First-principles data

Within r2SCAN, an In atom (bonded to 5 O; 3.15 Å from the defect) at interstitial H (charge -1; as a hydroxyl; nearest metals Zn at 2.4 Å, Zn at 2.5 Å, In at 2.6 Å, In at 2.6 Å and In at 3.1 Å) in amorphous 5:1:6 indium-gallium-zinc oxide (remark: not checked against measurements; a learned potential made the glass; it may ionize in a larger cell; metals trap two of the electrons, and in HSE06 such forms are almost never as stable as charge +1; includes a lasting rearrangement of the glass; without the cell's charged background, about 0.2 eV higher per unit of positive charge; with the core hole its sign may differ) is found to have an initial-state In 1s binding-energy shift (relative to its element's mean in the defect-free film) of -0.10 eV and an initial-state In 1s binding-energy shift (relative to the same atom without the defect) of -0.01 eV.
Within r2SCAN, an O atom (bonded to 1 In and 2 Ga; 3.00 Å from the defect) at an O vacancy holding two H (charge 0; as two H on metals; the missing O was bonded to 2 In and 1 Ga; nearest metals In at 1.8 Å, Ga at 1.8 Å, In at 2.3 Å, Ga at 3.1 Å and Ga at 3.2 Å) in amorphous In-Ga-Zn oxide (In:Ga:Zn = 1:3:2) (remark: not checked against measurements; a learned potential made the glass; with the core hole its sign may differ) is found to have an initial-state O 1s binding-energy shift (relative to its element's mean in the defect-free film) of 0.35 eV and an initial-state O 1s binding-energy shift (relative to the same atom without the defect) of 0.22 eV.
Within PBEsol, polar orthorhombic (Pca21) HfO2 with Mg on 3.12% of the cation sites and compensating vacancies on 1.56% of the O sites (clamped to the polar phase's (111) plane at +3% biaxial strain, in its own lowest orientation, one quasi-random Hf31MgO63 cell) (remark: not checked against measurements) is found to have an energy relative to the polar Pca21 film of 0.0 meV per formula unit.
Within PBEsol on HSE06 geometries, a hydrogen interstitial defect complexed with a nitrogen vacancy in aluminum nitride (charge +1, spin 1/2, about C1 symmetry, nucleus: Al with 1 H at 1.76 Å and 3 N at 1.84 to 1.88 Å, 3.37 Å from the atom with the most spin) (remark: this charge is never the stable one; the isotropic part lacks core polarization) is found to have an isotropic ²⁷Al hyperfine coupling a of 23.4 MHz and an axial ²⁷Al hyperfine coupling b (A∥ = a + 2b) of 2.43 MHz.
Within r²SCAN with semicore states, an In atom (bonded to 6 O at 2.14 to 2.37 Å) in amorphous In-Ga-Zn oxide (In:Ga:Zn = 3:1:2) (defect-free, quenched sample 5) (remark: such values missed their lab check, which had only other elements; a learned potential made the glass; the sign means little, as η is near 1) is found to have a quadrupole coupling C_Q of ¹¹⁵In of -206 MHz.
A surface F atom (bonded to Si; 0.5 Å below the surface's top heavy atom; one of 4 alike) of α-cristobalite SiO2(101) surface with 4.9 F atoms per nm² was studied in HSE06 ΔSCF on r²SCAN+rVV10 geometries (remark: its lab check passed, but had no case like this), where its core-level F 1s binding energy (from the vacuum level, calibrated to one measured line) equals 693.34 eV.
a free-standing (010) film of 3 cation layers cut from polar orthorhombic (Pca21) HfO2 (polar axis c, bare) was studied in LDA on r²SCAN+rVV10 geometries (remark: not checked against measurements), where its energy of the crystal that it was cut from relative to the bulk monoclinic (P21/c) phase equals 48.6 meV per cation.
Within r²SCAN-D4/SMD//B3LYP-D4 with no outer waters, the aqueous conversion of [TiF2(OH)2(H2O)2] (distorted octahedral, singlet) to [TiOF2(H2O)2] (square pyramidal, singlet) (stoichiometry completed with H₂O(l)) (remark: not checked against measurements) is found to have a standard Gibbs energy change at 25 °C of 25.7 kJ/mol.
the gas-phase dissociation GeMe3(StBu) → GeMe2(StBu) + CH3 was studied in ωB97M-V//ωB97X-D3(BJ) (remark: not checked against measurements), where its bond dissociation energy at 0 K equals 3.31 eV.
Within ωB97X-D3(BJ), the metathesis reaction WF6 + TiCl4 → WClF5 + TiCl3F in the gas phase is found to have a transition-state entropy at 298 K and 1 bar (relative to the separated reactants, singlet path, step 2 of 2) of -170.5 J/(mol K) and a zero-point contribution to the transition-state enthalpy (relative to the separated reactants, singlet path, step 2 of 2) of 4.8 kJ/mol.
Within r2SCAN, an iron-for-gallium substitution in gallium nitride (spin-polarized, total moment 5 μB at charge state 0 and 4 μB at charge state -1) (remark: one charge would lose its carrier to a band; this level is far from its measurements; such barriers missed their lab check, and real ones can be far lower) is found to have a classical capture barrier from the configuration-coordinate curves (electron capture at charge 0) of 0.18 eV, a Marcus capture barrier (electron capture at charge 0) of 0.18 eV, a classical capture barrier from the configuration-coordinate curves (hole capture at charge -1) of 2.25 eV and a Marcus capture barrier (hole capture at charge -1) of 2.30 eV.
the Ba–Ta pair (neutral atoms, isolated) (ΔE = E_pair − ΣE_atom, lowest electronic state identified) was studied in scalar-relativistic PBE0 (remark: not checked against measurements; lacks spin-orbit coupling, which matters here), where its interaction energy (2 Å apart) equals 3.315 eV, its interaction energy (2.2 Å apart) equals 0.521 eV, its interaction energy (2.4 Å apart) equals -0.725 eV and its interaction energy (2.6 Å apart) equals -1.256 eV.
Within r²SCAN ΔSCF on r²SCAN+rVV10 geometries, a Si atom (in SiH; bonded to H, and to 3 Ir of the surface) of reacted SiH2 (split into SiH (on Ir) and H (on Ir)) on clean Ir(111) surface (0.98 nm⁻² coverage) (remark: its lab check passed, but had no case like this; other products may be lower) is found to have a core-level Si 2p3/2 binding energy (from the Fermi level, calibrated to one measured line) of 99.48 eV.
Within harmonic transition-state theory on rev-vdW-DF2, RhCl2_ads + H_ads → RhCl_ads + HCl_ads over MnP-type RhSi(011) with Si termination (cell axes b < a < c) (remark: this method missed its lab check on barriers; no saddle was found on the path) is found to have a log10 of the forward rate constant in s⁻¹ (200 °C, per site at unit coverages) of 5.2, a log10 of the forward rate constant in s⁻¹ (300 °C, per site at unit coverages) of 6.9, a log10 of the forward rate constant in s⁻¹ (400 °C, per site at unit coverages) of 8.1 and a log10 of the backward rate constant in s⁻¹ (300 °C, per site at unit coverages) of 13.1.
Ga on Al's site next to N on O's site in α-Al2O3 (R-3c) (charge -1, atom: Al with 1 N at 1.82 Å and 5 O at 1.87 to 2.02 Å, 1.8 Å from the defect) was studied in PBEsol ΔSCF on r²SCAN geometries (remark: such values missed their lab check, which had only other elements), where its core-level Al 2p binding-energy shift (relative to the perfect crystal) equals -1.07 eV.
the surface step MoO2Cl2* + Si* → MoO2Cl* + SiCl* on the (321) face of molybdenum was studied in harmonic transition-state theory on optB88-vdW//rev-vdW-DF2 (remark: the same calculation in rev-vdW-DF2 missed its lab check on barriers), where its log10 of the forward rate constant in s⁻¹ (200 °C, per site at unit coverages) equals 1.0, its log10 of the forward rate constant in s⁻¹ (300 °C, per site at unit coverages) equals 3.2, its log10 of the forward rate constant in s⁻¹ (400 °C, per site at unit coverages) equals 4.7 and its log10 of the backward rate constant in s⁻¹ (300 °C, per site at unit coverages) equals 8.6.